Calculated properties

Crystal & Symmetry & Functional & Net moment [μB per atom] \\
\hline
Cs$_4$PaO$_2$(CO$_3$)$_3$ & C2/c, no. 15 & r²SCAN & 0.1 \\
CuRu$_3$O$_{12}$ & R3c, no. 161 & r²SCAN & 0.1 \\
GeVF$_4$ & Pmn2$_1$, no. 31 & r2SCAN+U & 0.5 \\
Cs$_2$CuBr$_4$ & Pnma, no. 62 & r2SCAN+U+rVV10 & 0.0 \\
HfVZn$_4$ & F$\bar{4}$3m, no. 216 & r²SCAN & 0.5 \\
Ti$_5$MoNi$_4$ & P4/mmm, no. 123 & r²SCAN & 0.0 \\
Cd2RhO4 & Pbam & r²SCAN & 0.1 \\
Ni$_2$RhCuN & P4/mmm, no. 123 & r²SCAN & 0.1 \\
ordered Zr$_{0.25}$Ti$_{0.75}$Ir & P4/mmm, no. 123 & r²SCAN & 0.0 \\
TaFe$_2$Pt & I$\bar{4}$m2, no. 119 & r²SCAN & 1.1 \\
Rb$_3$TiCl$_4$F$_2$ & I4/mmm, no. 139 & r2SCAN+U+rVV10 & 0.0 \\
Tl2Cu(SeO3)2 & C2/m & r2SCAN+U+rVV10 & 0.0 \\